Calculated properties

[r²SCAN] a-InGaZnO (In:Ga:Zn = 2:1:3), O atom (bonded to 4 In; 3.67 Å from the defect) at an O vacancy (charge 0; the missing O was bonded to 1 In and 2 Zn; nearest metals Zn at 1.2 Å, In at 1.8 Å, Zn at 2.5 Å, Zn at 3.3 Å and Zn at 3.3 Å) (remark: not checked against measurements; a learned potential made the glass; with the core hole its sign may differ): initial-state O 1s core-level binding energy shift relative to the O average in the defect-free film = -0.09 eV, initial-state O 1s core-level shift (CLS) from the same atom's binding energy in the pristine structure = 0.15 eV
[PBEsol on r2SCAN geometries] Mo1 N1 (Pnma), interstitial platinum (Pt_i) diffusion, axes b < c < a (remark: not checked against measurements; the perfect host can distort, which makes this less sure): migration barrier E_m (∥ [010]) = 3.05 eV, in-plane migration barrier, (100) plane = 3.41 eV, upper-bound activation energy for migration in three dimensions = 3.87 eV, formation energy of the highest transition state for Pt migration, referenced to bulk Pt = 10.93 eV, energy of the true interstitial relative to the lowest-energy configuration, in which it occupies a host site = 1.49 eV, activation energy for migration as a true interstitial, with no stop on a host atom's site = 2.41 eV
[r²SCAN] amorphous oxide of In and Ga in the atomic ratio 1:1, O atom (bonded to 3 Ga; 3.45 Å from the defect) at an O vacancy (charge +2; the missing O was bonded to 1 In and 2 Ga; nearest metals In at 2.2 Å, Ga at 2.4 Å, Ga at 2.8 Å, In at 2.9 Å and In at 3.4 Å) (remark: not checked against measurements; a learned potential made the glass; includes a lasting rearrangement of the glass; without the cell's charged background, about 0.2 eV higher per unit of positive charge; with the core hole its sign may differ): initial-state O 1s core-level binding energy shift relative to the O average in the defect-free film = -0.42 eV, initial-state O 1s core-level shift (CLS) from the same atom's binding energy in the pristine structure = 0.07 eV
[r2SCAN+rVV10] C (P63/mmc), graphitic structure, in shear on (10-10) along [-12-10], other stresses relaxed (remark: past the first instability in r2SCAN+rVV10): relative change in shear-plane spacing at 35% shear strain = 6.8 %, relative change in shear-plane spacing at 38.5% shear strain = 8.0 %
[RPBE on r2SCAN+rVV10 geometries] shorted FeCAP made of (001)-oriented Pca21 Hf0.5Zr0.5O2 and (111)-oriented, nitrogen-terminated HfN electrodes, 8 cation planes thick, ordered alloy, rock-salt HfN strained to fit the film, abrupt single-domain model, polarization counted from cubic fluorite (remark: not checked against measurements; the electrode is strained by up to 5.3%; an electrode reconstructed; sensitive to spin): normal component of the electric field within the film (negative if directed against the polarisation) = -3.6 MV/cm
[HSE] diamond-cubic Ge, Vac_Ge-P_Ge associate, net spin 1 μB at charge -2 and 0 μB at charge -3 (remark: less sure for a partly filled level): ΔQ in the one-dimensional configuration coordinate diagram (-2/-3) = 1.65 amu^½ Å, maximum atomic displacement between charge states -2 and -3 = 0.06 angstrom
[r2SCAN+rVV10] cation-codoped polar orthorhombic HfO2 containing Al (6.25% of cation sites) and Ta (6.25% of cation sites), clamped to the polar phase's (001) plane at -2% biaxial strain, in its own lowest orientation, one quasi-random Hf28Al2Ta2O64 cell (remark: not checked against measurements): shortest cell edge in the pseudocubic setting = 4.880 angstrom, intermediate pseudocubic lattice constant = 5.129 angstrom, longest pseudocubic lattice parameter = 5.245 angstrom
[PBEsol on rescaled r2SCAN geometries] Cu (Fm-3m), Mg-Mg pair (Mg on Cu's site), 108-site supercell (remark: not checked against measurements; only an order of magnitude, with no vibrational entropy): log₁₀ K_eq for the pairing reaction X + Y ⇌ XY at 100 °C (dilute limit, concentrations normalized per host atom) = 1.3, log₁₀ K_eq for the pairing reaction X + Y ⇌ XY at 400 °C (dilute limit, concentrations normalized per host atom) = 1.3
[GGA-PBEsol] adsorbate-free Ru(0001), band of the antisymmetric W-F stretch of F bonded to W (one mode per cell) at the reacting site after the step WF5* → WF4* + F* (earlier: WF6 dissociates at its bond to F), 1.0 nm² cell (remark: not checked against measurements; the product may have lower forms): IR intensity per cell with the field normal to the surface = 0.8 km/mol
[optB88-vdW//PBE0-D3(BJ)] gas-phase reaction CH3CH2NCH2 → C2H4 + CH2NH (remark: not checked against measurements): ΔH_rxn at 298 K = 91.0 kJ/mol
[r2SCAN with HSE06 band edges] Al7 N8 Sc1 (Cm), Ca_Sc, an ordered alloy, in the growth that favours it most, with chemical potentials relative to the elements of -1.15 eV for Ca and -3.33 eV for Sc (remark: the host itself is unstable; the chemical potentials are unsure; not checked against measurements): formation energy in the -1 charge state with the Fermi level at the valence band maximum = 3.87 eV, defect formation energy at mid-gap = 1.20 eV
[GGA-PBEsol] a 4-atom Ni cluster on β-Si3N4(10-10) with 4.5 NH2 and 4.5 NH per nm², lowest form found, unreacted with the surface (remark: the same calculation in r2SCAN+rVV10 missed its lab check; may include a change of the surface itself; an atom lies within the surface): binding energy per atom relative to isolated adatoms (positive = bound) = 0.78 eV, binding energy of one atom to the rest of the adsorbed cluster, relative to an isolated adatom (positive if bound) = 0.94 eV
[HSE] 2H-AlN, Zn_Al-O_N associate, charge +1, spin 1/2, about Cs symmetry, nucleus: N with 3 Al at 1.86 to 1.90 Å and 1 Zn at 1.92 Å, 3.26 Å from the atom with the most spin, mean of 2 alike: isotropic part of the nitrogen-14 hyperfine tensor = 3.17 MHz, ¹⁴N dipolar HFCC A_dip (A∥ = A_iso + 2A_dip) = 5.31 MHz, C_Q(¹⁴N) = 1.48 MHz, asymmetry parameter η = 0.25, spin-up minus spin-down electron count in the atom's Voronoi cell = 0.100 electrons, s-projected spin magnetization within the atom's PAW sphere = 0.003 electrons
[HSE] wurtzite GaN (P63mc), F on N's site next to Mn on Ga's site, in its lowest form at each charge (remark: not checked against measurements): formation energy change ΔE_form at the VBM for defect charge +2 and a -1.5% hydrostatic change in cell volume = 137 meV, formation energy change ΔE_form at the VBM for defect charge +2 and a +1.5% hydrostatic change in cell volume = -137 meV, strain-induced shift in formation energy under -2% in-plane biaxial strain on (001), q = +2, E_F = E_VBM = 538 meV, strain-induced shift in formation energy under +2% in-plane biaxial strain on (001), q = +2, E_F = E_VBM = -289 meV, change in defect formation energy at -1% strain under uniaxial stress along [100] for charge state +2, most favorable orientation, Fermi level at the VBM = 155 meV, change in defect formation energy at +1% strain under uniaxial stress along [100] for charge state +2, most favorable orientation, Fermi level at the VBM = -44 meV
[HSE] Cu2 O1 (Pn-3m), Mg_Cu, net spin 1 μB at charge 0 and 0 μB at charge -1, in a metastable form at charge 0 (remark: such barriers missed their lab check, and real ones can be far lower): classical activation energy for electron capture at charge 0, from the CC diagram = 0.04 eV, Marcus barrier height for electron trapping at the defect with charge 0 = 0.03 eV
[r²SCAN] ZB InP, P_In-Cd_In associate, charge -1, C1 symmetry, local vibrational mode: the 2nd highest of 10: mode kinetic energy fraction on the defect P = 0.51, fraction of the mode's kinetic energy on one P atom 2.26 Å from the defect P atom = 0.18, fraction of the mode's kinetic energy on one P atom 2.28 Å from the defect P atom = 0.18, fraction of the mode's kinetic energy on one P atom 2.23 Å from the defect P atom = 0.09, displacement angle θ relative to ⟨110⟩ (defect P) = 19 deg
[r2SCAN with semicore states] amorphous oxide of In and Zn in the atomic ratio 1:3, Zn atom (bonded to 4 O at 1.96 to 2.08 Å) (the higher in coupling of 2 such), defect-free, quenched sample 5 (remark: such values missed their lab check; a learned potential made the glass): ⁶⁷Zn quadrupolar coupling constant C_Q = 21.4 MHz
[r2SCAN ΔSCF] amorphous oxide of Ga and Zn in the atomic ratio 1:1, Ga atom (neighbours O at 1.87, 1.88 and 1.90 Å; H at 1.54 Å; nearest metal Zn at 3.08 Å; 1.54 Å from the defect) at an O vacancy holding two H (charge 0; as two H on metals; the missing O was bonded to 2 Ga and 1 Zn; nearest metals Ga at 1.8 Å, Ga at 2.1 Å, Zn at 2.1 Å, Ga at 3.5 Å and Zn at 3.7 Å) (remark: not checked against measurements; a learned potential made the glass): gallium 2p core-level binding energy minus its mean value in the film without defects = 0.10 eV
[transition-state theory with Eckart tunneling on PW6B95-D3(BJ)//ωB97X-D3(BJ)] vapor-phase conversion of IrCl(CO)3 into Ir(C2H5)ClI(CO)3 via CH3CH2I oxidative addition (remark: the same calculation in ωB97M-V missed its lab check on rates; may be far slower at low pressure; backside and radical paths weren't searched): log10 of the high-pressure-limit rate constant (cm³ molecule⁻¹ s⁻¹) at 100 °C = -34.6, log10 of the high-pressure-limit rate constant (cm³ molecule⁻¹ s⁻¹) at 200 °C = -30.5, log10 of the high-pressure-limit rate constant (cm³ molecule⁻¹ s⁻¹) at 300 °C = -27.8, log10 of the high-pressure-limit rate constant (cm³ molecule⁻¹ s⁻¹) at 400 °C = -25.9
[rev-vdW-DF2] the reaction Hf(NH2)CpCl2* → HfCpCl2* + NH2* on Hf/N-terminated HfN(100) (remark: this method puts whole depositions too far uphill): ΔE_rxn (species adsorbed separately) = 0.68 eV
[B3LYP-D4/C-PCM] the first transition state in the aqueous cleavage of the Si-Si bond of SiH3-SiH3 (a cluster model of silicon) by water, 6 further explicit waters, in pure water, associative path; at this point: Si-O forms and 2 H transfers: silicon–silicon separation along the bond to the leaving group = 2.346 angstrom, imaginary-mode frequency ν_i (magnitude) = 118 cm⁻¹, incipient Si–O bond length = 2.239 angstrom, angle between the incoming and leaving groups at the reaction center = 86 deg
[HSE] anatase TiO2, Ni_Ti, net spin 0 μB at charge 0 and 1 μB at charge -1 (remark: the same atoms are lower as another defect; such energies were too low in their lab check): photon energy of vertical emission on electron capture at charge 0, if radiative = 1.60 eV, vertical defect-to-conduction-band transition energy, initial charge -1 = 3.49 eV
[HSE] Ga-on-As defect near the interface of Al2O3 on an As-terminated GaAs(001) substrate, 9.4 Å into the GaAs from interface 2, the lower As-terminated (001) face of GaAs against Al2O3, at a site bonded to 4 Ga (remark: one site in one model): net spin magnetic moment in charge state 0 = 0.00 Bohr magnetons, minimum bond length at the Ga atom (Ga–Ga bond), charge state 0 = 2.393 angstrom, IAO-based partial atomic charge on Ga at total charge 0 = -0.13 e
[transition-state theory with Eckart tunneling on CCSD(T)//ωB97X-D3(BJ)] vapor-phase ligand metathesis of SiH(OCH3)3 with BH3 giving SiH2(OCH3)2 and BH2OCH3 (remark: not checked against measurements; overstated, as the saddle lies below the reactants): log10 of the high-pressure-limit rate constant (cm³ molecule⁻¹ s⁻¹) at 100 °C = -15.8, log10 of the high-pressure-limit rate constant (cm³ molecule⁻¹ s⁻¹) at 200 °C = -15.5, log10 of the high-pressure-limit rate constant (cm³ molecule⁻¹ s⁻¹) at 300 °C = -15.3, log10 of the high-pressure-limit rate constant (cm³ molecule⁻¹ s⁻¹) at 400 °C = -15.1